Simulation summary

| Crystal | Space group | Case | Method | Result | experiment |
|---|---|---|---|---|---|
| BiSbSc2 | R-3m | neutral Bi-on-Sb antisite defect (Bi_Sb), 28-atom supercell, referenced to the pure elements | DFT (PBEsol) | defect formation energy 0.52 eV | - |
| Co2MoPt | I-4m2 | - | DFT (PBEsol) | ΔE_f -0.12 eV atom⁻¹ | - |
| ClINbSe2 | P-1 | Br dopant on a Cl site (Br_Cl), 1-in-6 replacement | r²SCAN+D3(BJ) | lattice parameter along the a axis 6.645 Å; cell length b 6.807 Å; c-axis lattice parameter 7.352 Å; mean distance between the dopant and its 2 nearest neighbours 2.746 Å; atomic volume change ΔΩ/Ω_0 0.939 % | - |
| rutile germanium dioxide | - | Se dopant on a Ge site (Se_Ge), dopant: Se, 25% | hybrid DFT (HSE06) | computed largest eigenvalue gap in the neighborhood of the Fermi level 2.615 eV; computed ε(lowest unoccupied) − ε(highest occupied) 2.615 eV | undoped GeO2 (rutile, P42/mnm): band gap = 4.6 eV |